Relaxed structures from a DFT study of interstitial N at the Lomer edge dislocation in Ge (Fd-3m)

They can include metastable forms and reference structures, such as a clean host or a free molecule. Learned potentials proposed many of the starting structures, and made any amorphous part.

The defect in the dipole's cell (Ge560N, net moment 0.8 μB), relaxed in r2SCAN:
561
Lattice="19.962 -20.1924 -2.0262 19.9653 20.1924 1.9898 0 0 16.0607" pbc="T T T"
Ge 27.947 -0.718 -0.096
Ge 19.992 -18.032 -0.019
Ge 18.098 -16.555 -0.018
Ge 22.115 -16.595 -0.021
Ge 20.47 -12.279 -0.018
Ge 24.491 -12.285 -0.023
Ge 16.565 -12.212 -0.014
Ge 12.629 -12.088 -0.012
Ge 26.566 -10.868 -0.025
Ge 14.64 -10.767 -0.013
Ge 18.543 -10.798 -0.016
Ge 22.488 -10.836 -0.021
Ge 10.629 -10.747 -0.01
Ge 8.647 -6.754 -0.008
Ge 12.644 -6.759 -0.012
Ge 16.52 -6.606 -0.013
Ge 20.398 -6.504 -0.019
Ge 24.432 -6.48 -0.026
Ge 28.564 -6.345 -0.03
Ge 32.663 -6.333 -0.033
Ge 10.647 -5.461 -0.009
Ge 14.512 -5.256 -0.012
Ge 6.782 -5.246 -0.007
Ge 18.366 -5.061 -0.015
Ge 22.347 -5.056 -0.022
Ge 26.413 -4.994 -0.032
Ge 34.806 -4.958 -0.034
Ge 30.615 -4.816 -0.036
Ge 9.41 -1.297 -0.009
Ge 11.907 -1.297 -0.009
Ge 5.63 -0.811 -0.003
Ge 15.691 -0.813 -0.011
Ge 23.748 -0.755 -0.024
Ge 1.585 -0.737 -0.001
Ge 19.74 -0.739 -0.007
Ge 37.46 -0.687 -0.034
Ge 33.338 -0.556 -0.029
Ge 19.654 -19.442 1.989
Ge 22.312 -15.162 1.986
Ge 18.321 -15.138 1.988
Ge 24.411 -13.75 1.983
Ge 20.368 -13.708 1.987
Ge 16.485 -13.585 1.991
Ge 10.636 -9.411 1.999
Ge 14.649 -9.425 1.994
Ge 18.55 -9.403 1.992
Ge 22.495 -9.384 1.986
Ge 26.569 -9.367 1.982
Ge 30.609 -9.357 1.98
Ge 8.627 -8.083 2
Ge 12.653 -8.091 1.996
Ge 16.58 -7.981 1.993
Ge 20.487 -7.931 1.989
Ge 24.503 -7.941 1.985
Ge 28.585 -7.854 1.981
Ge 10.653 -4.161 1.998
Ge 6.875 -3.885 2
Ge 14.434 -3.892 1.996
Ge 18.195 -3.641 1.991
Ge 22.174 -3.626 1.987
Ge 26.293 -3.549 1.984
Ge 34.936 -3.496 1.976
Ge 30.627 -3.298 1.98
Ge 8.882 -2.584 1.998
Ge 12.428 -2.59 1.997
Ge 5.189 -2.208 2.003
Ge 16.123 -2.216 1.993
Ge 20.084 -2.163 1.99
Ge 24.109 -2.16 1.988
Ge 28.287 -2.055 1.983
Ge 37.128 -2.108 1.971
Ge 32.956 -1.984 1.976
Ge 25.776 1.609 1.985
Ge 8.274 1.975 2.001
Ge 13.061 1.974 1.994
Ge 4.08 2.116 2.005
Ge 17.277 2.124 1.989
Ge 21.401 2.183 1.987
Ge 35.962 2.224 1.974
Ge 28.514 2.499 1.981
Ge 32.219 2.633 1.978
Ge 10.662 3.237 1.998
N 24.93 3.245 1.99
Ge 6.291 3.492 2.002
Ge 15.044 3.499 1.994
Ge 19.215 3.616 1.99
Ge 23.162 3.866 1.986
Ge 34.267 3.91 1.976
Ge 30.352 4.137 1.98
Ge 26.546 4.208 1.982
Ge 8.619 7.812 2
Ge 12.673 7.817 1.996
Ge 16.751 7.927 1.992
Ge 20.746 7.958 1.987
Ge 24.652 8.017 1.984
Ge 28.573 8.135 1.982
Ge 10.646 9.318 1.998
Ge 14.68 9.342 1.995
Ge 18.737 9.397 1.99
Ge 22.677 9.432 1.985
Ge 26.574 9.461 1.983
Ge 24.733 13.607 1.984
Ge 16.82 13.747 1.993
Ge 20.852 13.72 1.989
Ge 18.907 15.171 1.99
Ge 22.892 15.152 1.987
Ge 20.024 -18.035 3.996
Ge 18.143 -16.553 3.996
Ge 22.133 -16.594 3.993
Ge 20.47 -12.28 3.995
Ge 24.491 -12.285 3.991
Ge 16.564 -12.215 3.999
Ge 12.622 -12.101 3.993
Ge 26.566 -10.868 3.99
Ge 14.633 -10.777 3.995
Ge 18.542 -10.799 3.998
Ge 22.488 -10.836 3.993
Ge 10.636 -10.74 4.013
Ge 8.647 -6.754 4.009
Ge 12.644 -6.761 4.004
Ge 16.52 -6.606 4.001
Ge 20.398 -6.505 3.997
Ge 24.432 -6.48 3.995
Ge 28.563 -6.345 3.993
Ge 32.663 -6.333 3.989
Ge 10.648 -5.461 4.005
Ge 14.512 -5.256 4.002
Ge 6.783 -5.246 4.008
Ge 18.366 -5.062 3.998
Ge 22.348 -5.056 3.997
Ge 26.413 -4.994 4
Ge 34.805 -4.958 3.984
Ge 30.614 -4.816 3.996
Ge 9.41 -1.295 4.005
Ge 11.907 -1.296 4.002
Ge 5.63 -0.81 4.01
Ge 15.691 -0.812 3.996
Ge 23.748 -0.755 3.998
Ge 1.585 -0.736 4.011
Ge 19.739 -0.74 3.987
Ge 37.459 -0.686 3.977
Ge 33.337 -0.556 3.981
Ge 7.864 0.561 4.008
Ge 13.456 0.561 4.002
Ge 3.746 0.699 4.012
Ge 17.576 0.702 3.996
Ge 21.638 0.754 3.997
Ge 35.57 0.82 3.983
Ge 29.304 1.281 3.999
Ge 31.796 1.314 3.979
Ge 10.651 4.77 4.005
Ge 6.427 4.952 4.009
Ge 14.868 4.956 3.999
Ge 18.928 5.046 3.995
Ge 22.849 5.153 4.037
Ge 34.434 5.265 3.982
Ge 30.538 5.46 3.982
Ge 8.592 6.296 4.006
Ge 12.704 6.3 4.002
Ge 16.831 6.459 3.996
Ge 20.82 6.558 4.015
Ge 24.689 6.692 4.03
Ge 28.594 6.83 4.009
Ge 32.555 6.752 3.97
Ge 14.683 10.841 4.003
Ge 18.744 10.843 4.001
Ge 22.685 10.823 3.995
Ge 26.584 10.795 3.995
Ge 24.659 12.239 3.993
Ge 12.669 12.349 4.004
Ge 16.74 12.283 4.001
Ge 20.752 12.295 3.996
Ge 19.088 16.604 3.998
Ge 23.078 16.568 3.995
Ge 21.194 18.047 3.995
Ge 27.948 -0.719 4.062
Ge 26.708 5.365 4.096
Ge 25.77 0.578 4.181
Ge 19.667 -19.44 6.004
Ge 22.318 -15.162 6.002
Ge 18.333 -15.136 6.005
Ge 24.414 -13.75 5.999
Ge 20.375 -13.706 6.002
Ge 16.495 -13.585 6.007
Ge 10.641 -9.407 6.02
Ge 14.647 -9.43 6.004
Ge 18.549 -9.405 6.006
Ge 22.493 -9.386 6.002
Ge 26.569 -9.369 5.999
Ge 30.61 -9.36 5.996
Ge 8.631 -8.079 6.02
Ge 12.656 -8.089 6.014
Ge 16.577 -7.985 6.005
Ge 20.486 -7.933 6.005
Ge 24.502 -7.946 6.001
Ge 28.586 -7.858 6
Ge 10.654 -4.158 6.011
Ge 6.875 -3.882 6.013
Ge 14.434 -3.889 6.008
Ge 18.193 -3.638 6.002
Ge 22.164 -3.626 6.005
Ge 26.287 -3.541 6.013
Ge 34.936 -3.491 5.989
Ge 30.638 -3.305 6.021
Ge 8.882 -2.583 6.012
Ge 12.429 -2.586 6.01
Ge 5.19 -2.205 6.017
Ge 16.121 -2.211 6.006
Ge 20.077 -2.152 6.001
Ge 24.09 -2.15 6.025
Ge 37.129 -2.103 5.986
Ge 32.961 -1.976 5.996
Ge 8.274 1.974 6.016
Ge 13.033 1.972 6.008
Ge 4.092 2.115 6.02
Ge 17.202 2.114 6.002
Ge 21.209 2.153 6.002
Ge 25.143 2.201 5.997
Ge 36.032 2.219 5.987
Ge 28.809 2.584 6.008
Ge 32.347 2.598 5.987
Ge 10.652 3.236 6.011
Ge 6.295 3.492 6.016
Ge 15.003 3.498 6.007
Ge 19.11 3.612 6.001
Ge 23.07 3.656 5.987
Ge 26.811 3.892 6.017
Ge 34.352 3.902 5.988
Ge 30.571 4.169 5.998
Ge 8.62 7.811 6.014
Ge 12.674 7.814 6.011
Ge 16.753 7.922 6.007
Ge 20.744 7.965 6.023
Ge 24.648 8.046 6.034
Ge 28.582 8.146 6.02
Ge 10.647 9.316 6.013
Ge 14.682 9.338 6.009
Ge 18.734 9.399 6.015
Ge 22.67 9.445 6.014
Ge 26.582 9.47 6.012
Ge 24.733 13.608 6.001
Ge 16.82 13.747 6.01
Ge 20.852 13.72 6.005
Ge 18.907 15.171 6.005
Ge 22.892 15.153 6.003
Ge 28.307 -2.075 6.071
Ge 20.03 -18.034 8.012
Ge 18.15 -16.551 8.013
Ge 22.138 -16.593 8.009
Ge 20.473 -12.28 8.012
Ge 24.492 -12.287 8.007
Ge 16.567 -12.215 8.016
Ge 12.639 -12.086 8.019
Ge 26.567 -10.871 8.005
Ge 10.631 -10.754 8.021
Ge 14.645 -10.765 8.018
Ge 18.544 -10.8 8.014
Ge 22.489 -10.838 8.009
Ge 12.649 -6.754 8.018
Ge 8.652 -6.744 8.022
Ge 16.518 -6.61 8.015
Ge 20.395 -6.505 8.012
Ge 24.427 -6.485 8.01
Ge 28.561 -6.346 8.009
Ge 32.667 -6.339 8.008
Ge 10.652 -5.455 8.02
Ge 14.516 -5.25 8.017
Ge 6.785 -5.24 8.022
Ge 18.363 -5.061 8.012
Ge 22.344 -5.057 8.015
Ge 26.405 -4.999 8.017
Ge 34.803 -4.954 7.998
Ge 30.62 -4.826 8.02
Ge 9.407 -1.298 8.021
Ge 11.901 -1.299 8.02
Ge 5.633 -0.81 8.026
Ge 15.671 -0.817 8.014
Ge 19.699 -0.752 8.012
Ge 1.593 -0.737 8.028
Ge 23.723 -0.714 8.014
Ge 37.476 -0.688 7.994
Ge 27.831 -0.586 8.014
Ge 33.37 -0.557 8.001
Ge 7.865 0.561 8.024
Ge 13.442 0.561 8.017
Ge 3.752 0.699 8.028
Ge 17.547 0.7 8.011
Ge 21.578 0.749 8.011
Ge 25.595 0.807 8.011
Ge 35.597 0.824 7.997
Ge 29.347 1.294 8.011
Ge 31.838 1.311 8.001
Ge 10.649 4.767 8.02
Ge 6.429 4.951 8.024
Ge 14.862 4.956 8.015
Ge 18.919 5.04 8.011
Ge 22.891 5.067 8.005
Ge 26.724 5.276 8.011
Ge 34.447 5.265 7.997
Ge 30.585 5.476 8.005
Ge 8.593 6.295 8.022
Ge 12.701 6.299 8.018
Ge 16.829 6.458 8.014
Ge 20.851 6.509 8.01
Ge 24.717 6.629 8.009
Ge 28.592 6.781 8.006
Ge 32.583 6.773 8
Ge 14.684 10.838 8.018
Ge 18.743 10.845 8.021
Ge 22.683 10.832 8.019
Ge 26.588 10.803 8.018
Ge 24.66 12.243 8.012
Ge 12.671 12.345 8.022
Ge 16.739 12.284 8.019
Ge 20.75 12.3 8.016
Ge 19.088 16.608 8.011
Ge 23.078 16.572 8.008
Ge 21.194 18.051 8.009
Ge 19.666 -19.44 10.02
Ge 22.318 -15.162 10.018
Ge 18.333 -15.136 10.022
Ge 24.414 -13.751 10.015
Ge 20.375 -13.706 10.019
Ge 16.495 -13.586 10.025
Ge 10.642 -9.406 10.021
Ge 14.648 -9.428 10.03
Ge 18.547 -9.405 10.022
Ge 22.49 -9.389 10.018
Ge 26.568 -9.372 10.013
Ge 30.611 -9.362 10.01
Ge 8.631 -8.078 10.024
Ge 12.657 -8.087 10.023
Ge 16.578 -7.981 10.027
Ge 24.498 -7.95 10.016
Ge 20.484 -7.934 10.02
Ge 28.585 -7.862 10.012
Ge 10.652 -4.158 10.029
Ge 6.873 -3.884 10.031
Ge 14.431 -3.892 10.027
Ge 18.185 -3.643 10.021
Ge 22.163 -3.618 10.017
Ge 26.269 -3.528 10.014
Ge 34.939 -3.493 10.006
Ge 30.61 -3.269 10.009
Ge 8.88 -2.584 10.029
Ge 12.426 -2.588 10.028
Ge 5.19 -2.205 10.034
Ge 16.115 -2.213 10.024
Ge 20.066 -2.159 10.02
Ge 24.081 -2.132 10.018
Ge 37.133 -2.104 10.002
Ge 28.239 -2.001 10.013
Ge 32.964 -1.977 10.006
Ge 8.274 1.974 10.032
Ge 13.028 1.972 10.025
Ge 4.095 2.115 10.036
Ge 17.193 2.113 10.02
Ge 21.202 2.155 10.018
Ge 25.139 2.213 10.015
Ge 36.042 2.222 10.004
Ge 28.813 2.593 10.01
Ge 32.363 2.601 10.009
Ge 10.65 3.235 10.028
Ge 6.297 3.492 10.032
Ge 14.998 3.498 10.024
Ge 19.102 3.609 10.02
Ge 23.071 3.649 10.017
Ge 26.812 3.903 10.012
Ge 34.364 3.907 10.007
Ge 30.584 4.169 10.01
Ge 8.62 7.809 10.03
Ge 12.674 7.813 10.027
Ge 16.754 7.92 10.022
Ge 20.759 7.935 10.018
Ge 24.655 8.001 10.014
Ge 28.581 8.115 10.012
Ge 10.648 9.314 10.028
Ge 14.684 9.335 10.024
Ge 18.746 9.383 10.021
Ge 22.682 9.422 10.015
Ge 26.581 9.445 10.013
Ge 24.733 13.618 10.013
Ge 20.849 13.731 10.018
Ge 16.816 13.754 10.022
Ge 18.904 15.178 10.019
Ge 22.891 15.16 10.016
Ge 20.024 -18.034 12.029
Ge 18.142 -16.553 12.029
Ge 22.133 -16.594 12.025
Ge 20.468 -12.281 12.029
Ge 24.49 -12.287 12.024
Ge 16.563 -12.214 12.033
Ge 12.621 -12.101 12.044
Ge 26.565 -10.871 12.021
Ge 14.633 -10.776 12.039
Ge 18.541 -10.799 12.031
Ge 22.486 -10.839 12.026
Ge 10.635 -10.739 12.028
Ge 8.647 -6.753 12.036
Ge 12.644 -6.759 12.034
Ge 16.521 -6.603 12.034
Ge 20.395 -6.505 12.026
Ge 24.428 -6.484 12.019
Ge 28.562 -6.345 12.014
Ge 32.666 -6.338 12.007
Ge 10.647 -5.46 12.036
Ge 14.512 -5.254 12.035
Ge 6.783 -5.245 12.037
Ge 18.366 -5.057 12.032
Ge 22.344 -5.057 12.021
Ge 26.405 -4.998 12.012
Ge 34.806 -4.957 12.011
Ge 30.62 -4.824 11.999
Ge 9.407 -1.299 12.037
Ge 11.901 -1.299 12.037
Ge 5.633 -0.811 12.042
Ge 15.671 -0.817 12.032
Ge 19.698 -0.752 12.028
Ge 1.593 -0.737 12.045
Ge 23.723 -0.714 12.021
Ge 37.475 -0.687 12.01
Ge 27.83 -0.586 12.013
Ge 33.37 -0.557 12.011
Ge 7.865 0.561 12.04
Ge 13.441 0.561 12.034
Ge 3.751 0.699 12.044
Ge 17.547 0.701 12.029
Ge 21.577 0.749 12.025
Ge 25.595 0.807 12.019
Ge 35.596 0.824 12.011
Ge 29.347 1.294 12.01
Ge 31.837 1.311 12.017
Ge 10.649 4.767 12.037
Ge 6.429 4.951 12.04
Ge 14.863 4.955 12.032
Ge 18.919 5.04 12.028
Ge 22.891 5.067 12.027
Ge 26.723 5.276 12.013
Ge 34.447 5.265 12.018
Ge 30.584 5.476 12.016
Ge 8.593 6.294 12.038
Ge 12.702 6.299 12.035
Ge 16.829 6.458 12.031
Ge 20.851 6.509 12.026
Ge 24.717 6.629 12.019
Ge 28.592 6.781 12.019
Ge 32.583 6.772 12.017
Ge 14.688 10.833 12.033
Ge 18.743 10.846 12.021
Ge 22.682 10.833 12.011
Ge 26.588 10.803 12.009
Ge 24.66 12.244 12.016
Ge 12.676 12.335 12.035
Ge 16.739 12.285 12.026
Ge 20.75 12.302 12.02
Ge 19.09 16.607 12.029
Ge 23.079 16.572 12.026
Ge 21.196 18.05 12.026
Ge 19.654 -19.442 14.035
Ge 22.311 -15.163 14.034
Ge 18.319 -15.138 14.038
Ge 24.41 -13.751 14.031
Ge 20.367 -13.708 14.036
Ge 16.485 -13.585 14.041
Ge 10.636 -9.41 14.041
Ge 14.649 -9.424 14.04
Ge 18.549 -9.403 14.037
Ge 22.493 -9.385 14.032
Ge 26.569 -9.369 14.027
Ge 30.61 -9.358 14.023
Ge 8.627 -8.082 14.044
Ge 12.652 -8.091 14.042
Ge 16.579 -7.98 14.04
Ge 20.486 -7.932 14.035
Ge 24.502 -7.945 14.029
Ge 28.585 -7.857 14.023
Ge 10.652 -4.16 14.044
Ge 6.874 -3.886 14.046
Ge 14.433 -3.89 14.043
Ge 18.193 -3.636 14.042
Ge 22.164 -3.627 14.029
Ge 26.287 -3.541 14.014
Ge 34.938 -3.494 14.021
Ge 30.638 -3.304 13.999
Ge 8.88 -2.585 14.045
Ge 12.427 -2.589 14.044
Ge 5.189 -2.207 14.049
Ge 16.12 -2.212 14.04
Ge 20.078 -2.151 14.04
Ge 24.089 -2.15 14.011
Ge 28.307 -2.075 13.957
Ge 37.13 -2.105 14.017
Ge 32.962 -1.977 14.016
Ge 8.274 1.974 14.048
Ge 13.032 1.973 14.042
Ge 17.202 2.114 14.038
Ge 21.208 2.153 14.033
Ge 25.142 2.201 14.032
Ge 36.032 2.219 14.021
Ge 28.808 2.583 14.013
Ge 32.346 2.598 14.031
Ge 10.652 3.235 14.045
Ge 6.295 3.492 14.048
Ge 15.003 3.498 14.041
Ge 19.109 3.612 14.039
Ge 23.069 3.656 14.045
Ge 26.81 3.892 14.007
Ge 34.352 3.902 14.027
Ge 30.57 4.169 14.022
Ge 8.619 7.809 14.046
Ge 12.675 7.813 14.043
Ge 16.754 7.921 14.038
Ge 20.743 7.966 14.012
Ge 24.647 8.047 13.994
Ge 28.582 8.146 14.004
Ge 10.647 9.314 14.044
Ge 14.684 9.335 14.042
Ge 18.734 9.399 14.026
Ge 22.67 9.446 14.016
Ge 26.581 9.471 14.015
Ge 24.733 13.609 14.027
Ge 16.82 13.748 14.037
Ge 20.853 13.721 14.033
Ge 18.908 15.172 14.035
Ge 22.892 15.154 14.031
Ge 4.092 2.115 14.052
Ge 25.768 0.579 15.85
Ge 26.707 5.365 15.929
Ge 13.456 0.56 16.048
Ge 17.577 0.701 16.044
Ge 21.639 0.754 16.039
Ge 35.571 0.819 16.025
Ge 29.304 1.28 16.022
Ge 31.795 1.314 16.038
Ge 14.867 4.957 16.049
Ge 18.927 5.046 16.045
Ge 22.847 5.153 15.995
Ge 34.433 5.266 16.032
Ge 30.537 5.459 16.038
Ge 20.819 6.559 16.021
Ge 24.687 6.693 15.997
Ge 28.593 6.83 16.015
Ge 32.554 6.752 16.047
Ge 14.684 10.84 16.046
Ge 18.744 10.843 16.04
Ge 22.685 10.824 16.036
Ge 26.584 10.795 16.032
Ge 24.659 12.24 16.035
Ge 12.67 12.347 16.046
Ge 16.74 12.283 16.044
Ge 20.752 12.295 16.04
Ge 19.089 16.605 16.044
Ge 23.078 16.569 16.041
Ge 21.195 18.048 16.041
Ge 7.864 0.56 16.055
Ge 3.746 0.698 16.059
Ge 10.65 4.769 16.052
Ge 6.427 4.952 16.056
Ge 8.592 6.295 16.054
Ge 12.703 6.299 16.052
Ge 16.831 6.459 16.05
